{"compound": "Mn₃Fe₂O₈", "space_group": "C2/m", "method": "r2SCAN+U", "hole mass (normal to the ab plane) [m_e]": 1.4, "hole mass (along b) [m_e]": 4.5, "hole mass (along a) [m_e]": 16}
{"compound": "Cs2RbAlAs2", "space_group": "Ibam", "method": "r2SCAN+rVV10", "hole mass (along a) [m_e]": 0.56, "hole mass (along c) [m_e]": 0.65, "hole mass (along b) [m_e]": 5.1}
{"compound": "K6IBr5", "space_group": "C2/m", "method": "r2SCAN+rVV10", "hole mass (at 9° from [101]) [m_e]": 4.3, "hole mass (at 9° from [10−1]) [m_e]": 7.8, "hole mass (along b) [m_e]": 8.1}
{"compound": "HfSnTe₃", "space_group": "Pnma", "method": "r2SCAN+rVV10", "hole mass (along b) [m_e]": 0.62, "hole mass (along a) [m_e]": 0.84, "hole mass (along c) [m_e]": 4.0}
{"compound": "C₁₄H₁₀F₃NO", "space_group": "P1̄", "method": "r2SCAN+rVV10", "hole mass (at 7° from a) [m_e]": 5.8, "hole mass (at 8° from b) [m_e]": 36}
{"compound": "AcMgON", "space_group": "Pca2₁", "method": "r2SCAN", "hole mass (along c) [m_e]": 0.32, "hole mass (along a) [m_e]": 3.0, "hole mass (along b) [m_e]": 10}
{"compound": "KNaMnO2", "space_group": "Cccm", "method": "r2SCAN+U", "hole mass (along c) [m_e]": 9.5, "hole mass (along a) [m_e]": 15}
{"compound": "LiAm(CN₂)₂", "space_group": "P2₁/m", "method": "r2SCAN", "hole mass (at 11° from [10−1]) [m_e]": 1.9, "hole mass (at 22° from [101]) [m_e]": 2.8, "hole mass (along b) [m_e]": 2.9}
{"compound": "NbBO₄", "space_group": "I4̄", "method": "r2SCAN", "hole mass (in the ab plane) [m_e]": 2.8, "hole mass (along c) [m_e]": 3.3}
{"compound": "TlRuCl₆", "space_group": "R3̄m", "method": "r2SCAN+rVV10", "hole mass (in the ab plane) [m_e]": 1.3, "hole mass (along c) [m_e]": 4.1}
{"compound": "C₁₁H₁₇N₅O", "space_group": "P1̄", "method": "r2SCAN+rVV10", "hole mass (along a) [m_e]": 5.1}
{"compound": "Cs₃TiTe₃", "space_group": "C2/m", "method": "r2SCAN+rVV10", "hole mass (at 3° from the normal to the bc plane) [m_e]": 18, "hole mass (at 3° from c) [m_e]": 36}
{"compound": "Ba₂PtF₆", "space_group": "Cmce", "method": "r2SCAN", "hole mass (along b) [m_e]": 5.0, "hole mass (along c) [m_e]": 5.1}
{"compound": "TeSe₂", "space_group": "C2", "method": "r2SCAN+rVV10", "hole mass (at 9° from the normal to the ab plane) [m_e]": 0.20, "hole mass (along b) [m_e]": 0.40, "hole mass (at 9° from a) [m_e]": 0.46}
{"compound": "Ca2TmPaO6", "space_group": "R3", "method": "r2SCAN", "hole mass (in the ab plane) [m_e]": 2.0, "hole mass (along c) [m_e]": 2.2}
{"compound": "CrSn2F6", "space_group": "P-1", "method": "r2SCAN+U+rVV10", "hole mass (at 2° from [110]) [m_e]": 2.6, "hole mass (at 12° from the normal to the ab plane) [m_e]": 22, "hole mass (at 16° from [1−10]) [m_e]": 30}